Calculated properties

revTPSS gives NiAg2Cu2Al5 (Cm) (remark: doubtful: it includes the strain energy of another functional's geometry) a ΔEf of -0.2 eV per atom.